Calculated properties

## a-Ga2O3, O atom (bonded to 3 Ga at 1.86 to 1.97 Å), pristine, quenched model 8
r2SCAN results
remark: such values missed their lab check; a learned potential made the glass
nuclear quadrupole coupling constant C_Q of ¹⁷O: 5.74 MHz
ηQ: 0.66

## cubic Y2O3 (Ia-3), Co on Y's site, charge -2, spin 1, on the Y site with 6 O at a mean 2.28 Å, about C1 symmetry, nucleus: Y with 6 O at 2.23 to 2.34 Å, 3.28 Å from the atom with the most spin
HSE06 results
remark: hardly checked against measurements for such a metal; the isotropic part lacks core polarization
⁸⁹Y Fermi contact coupling a_iso: 4.92 MHz
⁸⁹Y uniaxial hyperfine constant (A∥ − a_iso)/2: 0.26 MHz

## InAl3P4 (No. 215), Mo_i center, alloy with an ordered atomic arrangement
DD-RSH-CAM results
remark: a lower state may be missing; a further charge may be stable; this method missed its lab check
minimum stable charge state: 0.00 e

## amorphous gallium zinc oxide with an atomic Ga:Zn ratio of 1:1, O atom (bonded to 2 Ga and 1 Zn; 3.81 Å from the defect) at interstitial H (charge -1; as H on metal; nearest metals Zn at 1.7 Å, Zn at 1.7 Å, Ga at 2.6 Å, Ga at 3.0 Å and Zn at 3.4 Å)
r2SCAN results
remark: such values missed their lab check; a learned potential made the glass; the structure isn't a minimum in HSE06; usually not the lowest form at this charge
nuclear quadrupole coupling constant C_Q of ¹⁷O: 5.61 MHz
ηQ: 0.38

## hydroxylated monoclinic HfO2(001) surface (7.6 bridging OH/nm²), C atom (in C12H29N3Ta; bonded to N and 3 C) of the adsorbed product of the step O-H* + Ta(NtBu)(NEt2)3 → O-Ta(NtBu)(NEt2)2* + HNEt2, surface coverage 0.95 nm⁻²
PBEsol ΔSCF on r2SCAN+rVV10 geometries results
remark: not checked against measurements; the product may have lower forms
core-level C 1s binding-energy shift (relative to C bonded to N and 3 C in gaseous Ta(NtBu)(NEt2)3): -0.24 eV

## hydroxylated α-cristobalite SiO2(101) (single silanols, 4.9 OH/nm²), band of the bend of OH bonded to Si (one mode per cell) at the reacting site after the step O-H* + HfCp(NMe2)3 → O-Hf(NMe2)3* + CpH, 1.6 nm² surface cell
PBEsol results
remark: such values missed their lab check in r2SCAN+rVV10; the product may have lower forms
harmonic wavenumber: 1305 1/cm

## MoP (No. 187), Mn_P center, chemical potentials bounded by the elemental phases or spontaneous vacancy formation, competing compounds not considered
RPBE on r2SCAN geometries results
remark: not checked against measurements
defect formation energy of dissolved Mn, Mo-rich chemical potentials, bulk Mn reference: 1.69 eV
defect formation energy of dissolved Mn, P-rich chemical potentials, bulk Mn reference: 2.94 eV

## CH2OH* on hfac-precovered Ir(111) (1.9 hfac/nm²), 1.61 nm² cell, hfac: hexafluoroacetylacetonate
rev-vdW-DF2 results
remark: this method missed its lab check on clean surfaces
formation energy E_f with respect to gaseous CH4, H2O and H2: 0.77 eV